{"formula": "sphalerite zinc telluride", "case": "-0.5% (001) biaxial strain", "xc": "DFT-PBEsol", "total energy per atom referenced to zero strain [meV/atom]": 0.294, "mean in-plane normal stress in the tension-positive convention [GPa]": -0.339}